Bi$_2$Ba$_3$ in I$\bar{4}$2d, no. 122 / r2SCAN+rVV10 / Ba 5p orbital occupancy per atom: 6.0 / normalized first moment of the occupied Ba 5p projected density of states about the VBM: -13.76 eV / Bi 6s orbital occupancy per atom: 1.8 / normalized first moment of the occupied Bi 6s projected density of states about the VBM: -9.52 eV / Bi 6p orbital occupancy per atom: 4.9 / normalized first moment of the occupied Bi 6p projected density of states about the VBM: -1.03 eV
SnInS$_2$Br in P2$_1$/m, no. 11 / r2SCAN+rVV10 / S 3p orbital occupancy per atom: 4.6 / normalized first moment of the occupied S 3p projected density of states about the VBM: -2.44 eV / Br 4p orbital occupancy per atom: 5.4 / normalized first moment of the occupied Br 4p projected density of states about the VBM: -2.22 eV
Ir$_2$Zr$_7$Te$_2$ in Imm2, no. 44 / DFT (r2SCAN) / Zr 4d orbital occupancy per atom: 3.1 / mean energy of the filled zirconium 4d states measured from the Fermi level: -2.13 eV / Ir 5d orbital occupancy per atom: 7.8 / mean energy of the filled iridium 5d states measured from the Fermi level: -3.49 eV / Te 5s orbital occupancy per atom: 1.6 / mean energy of the filled tellurium 5s states measured from the Fermi level: -12.90 eV
NbCoSe$_4$ in Pmn2$_1$, no. 31 / r2SCAN+rVV10 / Co 3d orbital occupancy per atom: 7.7 / mean energy of the filled cobalt 3d states measured from the Fermi level: -2.11 eV / Nb 4d orbital occupancy per atom: 4.1 / Se 4p orbital occupancy per atom: 4.3 / mean energy of the filled selenium 4p states measured from the Fermi level: -3.38 eV
RhLa$_2$ in Pnma, no. 62 / DFT (r2SCAN) / La 5d orbital occupancy per atom: 2.2 / mean energy of the filled lanthanum 5d states measured from the Fermi level: -1.79 eV / La 4f orbital occupancy per atom: 0.2 / mean energy of the filled lanthanum 4f states measured from the Fermi level: -2.04 eV / Rh 4d orbital occupancy per atom: 8.2 / mean energy of the filled rhodium 4d states measured from the Fermi level: -2.70 eV
Ir$_3$ZrY$_2$ in P$\bar{3}$m1, no. 164 / DFT (r2SCAN) / Y 4d orbital occupancy per atom: 2.1 / mean energy of the filled yttrium 4d states measured from the Fermi level: -3.22 eV / Zr 4d orbital occupancy per atom: 2.8 / mean energy of the filled zirconium 4d states measured from the Fermi level: -3.20 eV / Ir 5d orbital occupancy per atom: 8.1 / mean energy of the filled iridium 5d states measured from the Fermi level: -2.91 eV
UCu$_2$Cs$_2$Se$_4$ in C2/m, no. 12 / r2SCAN+rVV10 / Cs 5p orbital occupancy per atom: 6.0 / normalized first moment of the occupied Cs 5p projected density of states about the VBM: -9.50 eV / Cu 3d orbital occupancy per atom: 9.8 / normalized first moment of the occupied Cu 3d projected density of states about the VBM: -2.25 eV / U 6d orbital occupancy per atom: 2.4 / U 5f orbital occupancy per atom: 3.0
IrSc$_2$Ge$_2$ in C2/m, no. 12 / DFT (r2SCAN) / Ge 4p orbital occupancy per atom: 3.1 / mean energy of the filled germanium 4p states measured from the Fermi level: -3.48 eV